DFT results

When InScTe₃ in Cmc2₁, #36 is calculated with r²SCANh, the calculated Eg is 1.38 eV. When Pb₄SeS₃ in R3̄m, #166 is calculated with HSE, the calculated Eg is 0.79 eV. We ran HSE on SnCaSe₂ in R3̄m, #166 and found that its calculated Eg is 1.44 eV. We ran r²SCAN on scheelite-type Mo₂YNaO₈ in I4̄, #82 and found that its calculated Eg is 3.61 eV. When Bi₂LaO₄Br in P2₁/c, #14 (start: HSE06) is calculated with GW (G0W0 from HSE06), the calculated Eg is 3.91 eV. We ran HSE on C₁₆H₁₅N₃ in P1̄, #2 and found that its calculated Eg is 3.07 eV. When Al₄Ca in I4/mmm, #139 is calculated with r²SCAN, the calculated Eg is 0.00 eV. We ran HSE on BiSr₄AsO in I4mm, #107 and found that its calculated Eg is 1.66 eV. We ran HSE on BaMg2(PO4)2 in R-3 and found that its calculated Eg is 7.48 eV. When Ga₃FeTc₂ in P4/mmm, #123 is calculated with r²SCAN, the calculated Eg is 0.00 eV. We ran G0W0 with spin-orbit coupling on B1 PbTe and found that its calculated Eg is 0.30 eV. In the lab, it shows a band gap of 0.3 eV (rock-salt). We ran G0W0 with spin-orbit coupling on elpasolite ScNaRb₂F₆ and found that its calculated Eg is 11.59 eV. We ran r²SCANh on Bi2SnSe4 in R-3m and found that its calculated Eg is 1.05 eV. When BaPtI6 in R-3 is calculated with HSE, the calculated Eg is 1.69 eV. We ran G0W0 with spin-orbit coupling on In₂BaTe₂S₂ in F222, #22 and found that its calculated Eg is 2.83 eV. We ran HSE on Rb₂CaTe₂O₆ in R3̄m, #166 and found that its calculated Eg is 4.95 eV. When beta-VTeO₄ is calculated with r²SCAN+U, the calculated Eg is 2.07 eV. When GaLuO₃ in P6₃cm, #185 is calculated with r²SCAN0, the calculated Eg is 5.82 eV. We ran HSE on BiYSrBaO₆ in F4̄3m, #216 and found that its calculated Eg is 3.97 eV. We ran r²SCAN on Hf₂N₂S in P3̄m1, #164 and found that its calculated Eg is 1.20 eV. We ran r²SCANh on ScLiO₂ in I4₁/amd, #141 and found that its calculated Eg is 5.49 eV. We ran r²SCAN on LiPbCl3 in Pnma and found that its calculated Eg is 4.20 eV. When GaMg₂CuS₄ in I4̄2m, #121 is calculated with HSE, the calculated Eg is 3.00 eV. We ran HSE on larnite (Ca₂SiO₄) and found that its calculated Eg is 6.64 eV.